Relaxed structures from a DFT study of Mn at the coincidence interface of Cu(111) with Mo(110)

They can include metastable forms and reference structures, such as a clean host or a free molecule. Learned potentials proposed many of the starting structures, and made any amorphous part.

A slab (Cu119MnMo64, net moment 4.5 μB), relaxed in r2SCAN with the first 36 atoms held:
184
Lattice="0 8.7579 0 -12.641 0 0 0 0 32.21" pbc="T T F"
Mo -4.735 0.002 13.129
Mo -11.056 0.123 13.102
Mo -7.895 0.065 13.141
Mo -1.576 0.065 13.141
Mo -6.315 2.21 13.139
Mo -3.156 2.21 13.139
Mo -12.635 2.297 13.116
Mo -9.477 2.297 13.116
Mo -7.895 4.444 13.141
Mo -4.735 4.381 13.129
Mo -1.576 4.444 13.141
Mo -11.056 4.502 13.102
Mo -6.315 6.589 13.139
Mo -3.156 6.589 13.139
Mo -12.635 6.676 13.116
Mo -9.477 6.676 13.116
Cu -11.056 3.079 15.319
Cu -11.056 7.458 15.319
Cu -12.337 0.943 15.353
Cu -9.775 0.943 15.353
Cu -7.267 1.236 15.44
Cu -2.204 1.236 15.44
Cu -4.735 1.408 15.365
Cu -8.517 3.266 15.421
Cu -0.954 3.266 15.421
Cu -6.01 3.55 15.396
Cu -3.46 3.55 15.396
Cu -12.337 5.322 15.353
Cu -9.775 5.322 15.353
Cu -7.267 5.615 15.44
Cu -2.204 5.615 15.44
Cu -4.735 5.787 15.365
Cu -8.517 7.645 15.421
Cu -0.954 7.645 15.421
Cu -6.01 7.929 15.396
Cu -3.46 7.929 15.396
Mo -12.633 0.068 6.493
Mo -9.47 0.068 6.494
Mo -6.311 0.054 6.5
Mo -3.152 0.054 6.5
Mo -4.732 2.24 6.502
Mo -11.052 2.261 6.492
Mo -7.891 2.251 6.498
Mo -1.573 2.25 6.497
Mo -12.634 4.447 6.493
Mo -9.47 4.447 6.494
Mo -6.312 4.433 6.5
Mo -3.152 4.433 6.5
Mo -11.051 6.64 6.492
Mo -7.89 6.629 6.498
Mo -4.732 6.619 6.502
Mo -1.572 6.63 6.497
Mo -11.054 0.073 8.648
Mo -11.054 4.452 8.648
Mo -7.892 0.062 8.656
Mo -4.732 0.051 8.659
Mo -1.574 0.062 8.656
Mo -6.312 2.244 8.659
Mo -3.153 2.244 8.659
Mo -12.634 2.259 8.651
Mo -9.473 2.259 8.651
Mo -7.892 4.441 8.656
Mo -4.732 4.43 8.659
Mo -1.574 4.441 8.656
Mo -12.634 6.638 8.651
Mo -9.473 6.638 8.651
Mo -6.312 6.623 8.659
Mo -3.153 6.623 8.659
Mo -6.314 0.044 10.911
Mo -3.154 0.045 10.912
Mo -12.636 0.082 10.9
Mo -9.472 0.082 10.899
Mo -4.733 2.225 10.911
Mo -11.054 2.279 10.895
Mo -7.893 2.253 10.908
Mo -1.574 2.253 10.909
Mo -6.314 4.423 10.911
Mo -3.153 4.423 10.912
Mo -12.636 4.461 10.899
Mo -9.472 4.461 10.899
Mo -7.893 6.632 10.908
Mo -4.734 6.604 10.911
Mo -1.574 6.632 10.909
Mo -11.054 6.658 10.895
Cu -11.056 0.36 17.433
Cu -12.324 2.564 17.448
Cu -9.787 2.564 17.449
Cu -11.056 4.739 17.432
Cu -12.325 6.944 17.447
Cu -9.786 6.945 17.448
Cu -8.51 0.421 17.478
Cu -0.959 0.42 17.478
Cu -5.981 0.512 17.494
Cu -3.487 0.511 17.494
Cu -7.239 2.665 17.5
Cu -4.734 2.714 17.483
Cu -2.229 2.663 17.5
Cu -8.511 4.8 17.477
Cu -0.958 4.799 17.477
Cu -5.981 4.891 17.494
Cu -3.487 4.891 17.494
Cu -7.238 7.044 17.499
Cu -2.23 7.043 17.499
Cu -4.734 7.093 17.483
Cu -11.055 1.869 19.511
Cu -8.522 1.895 19.535
Cu -0.947 1.894 19.534
Cu -12.32 4.065 19.514
Cu -9.789 4.067 19.514
Cu -11.054 6.249 19.505
Cu -8.521 6.275 19.532
Cu -0.947 6.273 19.53
Cu -12.32 8.446 19.515
Cu -9.789 8.447 19.515
Cu -5.991 1.924 19.561
Cu -3.478 1.923 19.561
Cu -7.254 4.104 19.552
Cu -4.734 4.116 19.561
Cu -2.215 4.102 19.551
Cu -5.99 6.304 19.561
Cu -3.478 6.303 19.561
Cu -7.254 8.483 19.554
Cu -4.734 8.494 19.562
Cu -2.215 8.481 19.552
Cu -12.318 1.157 21.59
Cu -9.792 1.159 21.592
Cu -7.263 1.177 21.613
Cu -4.735 1.181 21.625
Cu -2.207 1.175 21.61
Cu -11.055 3.343 21.585
Cu -8.528 3.357 21.598
Cu -5.997 3.372 21.62
Cu -3.472 3.371 21.618
Cu -0.941 3.355 21.595
Cu -12.318 5.535 21.58
Cu -9.792 5.537 21.582
Cu -7.262 5.557 21.61
Cu -4.735 5.562 21.625
Cu -2.208 5.555 21.607
Cu -11.055 7.723 21.579
Cu -8.527 7.736 21.598
Cu -3.471 7.749 21.622
Cu -0.942 7.735 21.595
Cu -5.999 7.75 21.623
Cu -11.054 4.797 23.64
Cu -8.523 4.809 23.65
Cu -0.944 4.807 23.647
Cu -12.317 6.986 23.639
Cu -9.79 6.988 23.641
Cu -11.054 0.425 23.659
Cu -8.527 0.43 23.658
Cu -6 0.44 23.678
Cu -3.467 0.439 23.676
Cu -0.94 0.428 23.655
Cu -12.313 2.609 23.662
Cu -9.794 2.61 23.663
Cu -7.259 2.629 23.663
Cu -4.734 2.629 23.677
Cu -2.208 2.627 23.66
Cu -5.996 4.819 23.674
Cu -3.472 4.819 23.673
Cu -7.263 7.004 23.668
Cu -4.734 7.011 23.679
Cu -2.205 7.003 23.665
Cu -8.489 1.886 25.703
Cu -5.984 1.893 25.718
Cu -3.478 1.893 25.715
Cu -0.974 1.885 25.699
Cu -12.332 4.104 25.69
Cu -9.771 4.104 25.692
Cu -7.253 4.079 25.709
Cu -4.731 4.084 25.718
Cu -2.209 4.078 25.705
Cu -11.052 6.263 25.687
Cu -8.509 6.265 25.699
Cu -5.993 6.271 25.717
Cu -3.469 6.271 25.714
Cu -0.954 6.264 25.695
Cu -12.335 8.422 25.69
Cu -9.768 8.422 25.693
Cu -7.253 8.459 25.715
Cu -4.731 8.46 25.719
Cu -2.21 8.458 25.711
Mn -11.052 1.882 25.928

A slab (Cu120MnMo64, net moment 3.8 μB), relaxed in r2SCAN with the first 36 atoms held:
185
Lattice="0 8.7579 0 -12.641 0 0 0 0 32.21" pbc="T T F"
Mo -4.735 0.002 13.129
Mo -11.056 0.123 13.102
Mo -7.895 0.065 13.141
Mo -1.576 0.065 13.141
Mo -6.315 2.21 13.139
Mo -3.156 2.21 13.139
Mo -12.635 2.297 13.116
Mo -9.477 2.297 13.116
Mo -7.895 4.444 13.141
Mo -4.735 4.381 13.129
Mo -1.576 4.444 13.141
Mo -11.056 4.502 13.102
Mo -6.315 6.589 13.139
Mo -3.156 6.589 13.139
Mo -12.635 6.676 13.116
Mo -9.477 6.676 13.116
Cu -11.056 3.079 15.319
Cu -11.056 7.458 15.319
Cu -12.337 0.943 15.353
Cu -9.775 0.943 15.353
Cu -7.267 1.236 15.44
Cu -2.204 1.236 15.44
Cu -4.735 1.408 15.365
Cu -8.517 3.266 15.421
Cu -0.954 3.266 15.421
Cu -6.01 3.55 15.396
Cu -3.46 3.55 15.396
Cu -12.337 5.322 15.353
Cu -9.775 5.322 15.353
Cu -7.267 5.615 15.44
Cu -2.204 5.615 15.44
Cu -4.735 5.787 15.365
Cu -8.517 7.645 15.421
Cu -0.954 7.645 15.421
Cu -6.01 7.929 15.396
Cu -3.46 7.929 15.396
Mn -11.055 4.457 4.417
Mo -11.056 2.28 6.434
Mo -11.055 6.628 6.435
Mo -12.628 0.072 6.486
Mo -9.483 0.073 6.486
Mo -6.319 0.056 6.504
Mo -3.151 0.059 6.503
Mo -7.902 2.242 6.482
Mo -4.736 2.242 6.499
Mo -1.569 2.244 6.484
Mo -6.321 4.436 6.519
Mo -3.149 4.437 6.519
Mo -9.449 4.452 6.497
Mo -0.02 4.45 6.496
Mo -7.899 6.644 6.484
Mo -4.734 6.625 6.499
Mo -1.569 6.645 6.482
Mo -11.056 0.076 8.641
Mo -7.895 0.065 8.659
Mo -4.735 0.054 8.661
Mo -1.575 0.065 8.659
Mo -6.312 2.244 8.661
Mo -3.157 2.244 8.662
Mo -9.471 2.256 8.652
Mo 0.001 2.256 8.653
Mo -7.882 4.443 8.673
Mo -4.735 4.433 8.661
Mo -1.588 4.443 8.674
Mo -11.056 4.455 8.655
Mo -9.472 6.648 8.653
Mo -6.313 6.629 8.662
Mo -3.157 6.629 8.661
Mo 0 6.648 8.653
Mo -6.317 0.046 10.912
Mo -3.154 0.046 10.912
Mo -12.636 0.084 10.903
Mo -9.475 0.084 10.902
Mo -4.735 2.226 10.912
Mo -11.056 2.279 10.894
Mo -7.897 2.253 10.91
Mo -1.574 2.253 10.911
Mo -6.317 4.425 10.911
Mo -3.153 4.425 10.911
Mo -12.636 4.463 10.901
Mo -9.475 4.463 10.901
Mo -7.897 6.635 10.91
Mo -4.735 6.607 10.912
Mo -1.573 6.635 10.91
Mo -11.055 6.661 10.894
Cu -11.055 0.358 17.431
Cu -12.325 2.563 17.446
Cu -9.786 2.564 17.447
Cu -11.056 4.737 17.43
Cu -12.325 6.942 17.447
Cu -9.786 6.943 17.447
Cu -8.51 0.42 17.477
Cu -0.959 0.418 17.477
Cu -5.981 0.512 17.495
Cu -3.487 0.511 17.495
Cu -7.238 2.664 17.5
Cu -4.734 2.713 17.484
Cu -2.23 2.663 17.499
Cu -8.51 4.799 17.477
Cu -0.959 4.798 17.477
Cu -5.981 4.891 17.495
Cu -3.487 4.89 17.495
Cu -7.238 7.043 17.499
Cu -2.23 7.042 17.5
Cu -4.734 7.093 17.484
Cu -11.054 1.869 19.505
Cu -8.52 1.895 19.532
Cu -0.948 1.893 19.531
Cu -12.321 4.065 19.511
Cu -9.788 4.066 19.512
Cu -11.054 6.247 19.505
Cu -8.52 6.274 19.532
Cu -0.948 6.272 19.531
Cu -12.321 8.444 19.512
Cu -9.788 8.445 19.512
Cu -5.991 1.924 19.563
Cu -3.478 1.923 19.562
Cu -7.253 4.103 19.554
Cu -4.734 4.115 19.563
Cu -2.215 4.101 19.552
Cu -5.99 6.303 19.563
Cu -3.478 6.302 19.562
Cu -7.253 8.482 19.554
Cu -4.734 8.494 19.563
Cu -2.215 8.48 19.553
Cu -12.319 1.157 21.58
Cu -9.791 1.158 21.583
Cu -7.262 1.176 21.613
Cu -4.735 1.18 21.627
Cu -2.207 1.174 21.61
Cu -11.055 3.343 21.576
Cu -8.527 3.356 21.597
Cu -5.998 3.37 21.624
Cu -3.472 3.368 21.622
Cu -0.942 3.354 21.594
Cu -12.319 5.535 21.581
Cu -9.791 5.537 21.583
Cu -7.262 5.555 21.613
Cu -4.735 5.559 21.627
Cu -2.207 5.553 21.61
Cu -11.055 7.722 21.576
Cu -8.527 7.735 21.597
Cu -5.998 7.748 21.624
Cu -3.472 7.747 21.622
Cu -0.942 7.733 21.594
Cu -11.053 0.421 23.637
Cu -12.317 2.611 23.641
Cu -9.79 2.612 23.643
Cu -11.053 4.8 23.638
Cu -12.317 6.99 23.641
Cu -9.79 6.991 23.643
Cu -8.526 0.428 23.655
Cu -5.998 0.436 23.678
Cu -3.468 0.435 23.677
Cu -0.94 0.426 23.652
Cu -7.262 2.622 23.669
Cu -4.733 2.626 23.681
Cu -2.204 2.621 23.666
Cu -8.526 4.807 23.655
Cu -5.998 4.815 23.678
Cu -3.468 4.814 23.677
Cu -0.94 4.805 23.652
Cu -7.262 7.001 23.669
Cu -4.733 7.005 23.681
Cu -2.204 7 23.666
Cu -11.051 1.88 25.683
Cu -8.527 1.885 25.698
Cu -5.997 1.891 25.717
Cu -3.463 1.891 25.715
Cu -0.933 1.884 25.694
Cu -12.312 4.07 25.685
Cu -9.789 4.071 25.688
Cu -7.263 4.078 25.71
Cu -4.73 4.081 25.719
Cu -2.197 4.077 25.706
Cu -11.051 6.259 25.683
Cu -8.527 6.263 25.698
Cu -5.997 6.27 25.717
Cu -3.463 6.269 25.715
Cu -0.933 6.263 25.694
Cu -12.312 8.449 25.685
Cu -9.789 8.45 25.688
Cu -7.263 8.457 25.71
Cu -4.73 8.46 25.719
Cu -2.197 8.456 25.706
